DFT results

| compound | space group | functional | bulk resistivity at room temperature [micro-ohm cm] | measured |
|---|---|---|---|---|
| Tb2MgGe2 (terbium magnesium germanide) | P4/mbm | r2SCAN meta-GGA | 39 | - |
| LuNi2Cu2Be | Cmmm | r2SCAN meta-GGA | 10 | - |
| La3S4 (lanthanum sulfide) | I-43d | r2SCAN meta-GGA | 360 | resistivity = 350 μΩ cm (cubic, 300 K) |
| PtTe | P63mc | DFT (PBEsol) | 25 | - |